r²SCAN predicts that palladium in an interstitial position (Pd<sub>i</sub>) in ordered Ga<sub>0.125</sub>Al<sub>0.875</sub>N [Cm] (chemically ordered alloy) (remark: the spin is unsure; a lower state may be missing) has a number of unpaired electrons (q = -2) of 0.0, a m<sub>loc</sub>(Pd), q = +3, PAW-sphere projection of 0.36 μB, a m<sub>loc</sub>(Pd), q = +2, PAW-sphere projection of 0.90 μB, a m<sub>loc</sub>(Pd), q = +1, PAW-sphere projection of 0.49 μB and a m<sub>loc</sub>(Pd), q = -1, PAW-sphere projection of 0.01 μB.
r²SCAN gives a manganese atom occupying a zinc lattice site (MnZn) in zincblende zinc(II) sulfide [F-43m] a number of unpaired electrons (q = 0) of 5 and a m<sub>loc</sub>(Mn), q = 0, PAW-sphere projection of 4.35 μB.
r²SCAN gives a ruthenium atom occupying an indium lattice site (RuIn) in ordered In<sub>0.25</sub>Al<sub>0.75</sub>As [P-43m] (chemically ordered alloy) (remark: the spin is unsure) a number of unpaired electrons (q = +1) of 0.0, a number of unpaired electrons (q = 0) of 1, a number of unpaired electrons (q = -1) of 2, a number of unpaired electrons (q = -2) of 3, a m<sub>loc</sub>(Ru), q = 0, PAW-sphere projection of 0.59 μB and a m<sub>loc</sub>(Ru), q = -1, PAW-sphere projection of 1.23 μB.
r²SCAN predicts that interstitial W in MgZn3Se4 [P-43m] (an ordered alloy) (remark: the spin is unsure; a lower state may be missing) has a number of unpaired electrons (q = +3) of 3, a number of unpaired electrons (q = +2) of 2, a number of unpaired electrons (q = +1) of 1, a m<sub>loc</sub>(W), q = +3, PAW-sphere projection of 2.38 μB, a m<sub>loc</sub>(W), q = +2, PAW-sphere projection of 1.59 μB and a m<sub>loc</sub>(W), q = +1, PAW-sphere projection of 0.81 μB.
r²SCAN+rVV10 gives palladium in an interstitial position (Pd<sub>i</sub>) in GeAsSe [Pnna] (remark: the spin is unsure; a lower state may be missing) a number of unpaired electrons (q = +2) of 0.0, a number of unpaired electrons (q = +1) of 1, a number of unpaired electrons (q = 0) of 0.0 and a m<sub>loc</sub>(Pd), q = +1, PAW-sphere projection of 0.34 μB.
r²SCAN+rVV10 predicts that a lead atom occupying a zinc lattice site (PbZn) in zincblende zinc telluride has a number of unpaired electrons (q = +2) of 0.0, a number of unpaired electrons (q = +1) of 1, a number of unpaired electrons (q = 0) of 0.0 and a m<sub>loc</sub>(Pb), q = +1, PAW-sphere projection of 0.08 μB.
r²SCAN predicts that a platinum atom occupying a hafnium lattice site (PtHf) in ordered Hf<sub>0.5</sub>Zr<sub>0.5</sub>O<sub>2</sub> [P-1] (chemically ordered alloy) (remark: the spin is unsure) has a number of unpaired electrons (q = +2) of 0.0, a number of unpaired electrons (q = +1) of 1, a number of unpaired electrons (q = 0) of 0.0, a number of unpaired electrons (q = -2) of 0.0, a number of unpaired electrons (q = -4) of 0.0 and a m<sub>loc</sub>(Pt), q = +1, PAW-sphere projection of 0.37 μB.
r²SCAN predicts that Ce on In's site in InAlP2 [P-4m2] has a number of unpaired electrons (q = +1) of 0.0, a number of unpaired electrons (q = 0) of 1 and a m<sub>loc</sub>(Ce), q = 0, PAW-sphere projection of 0.94 μB.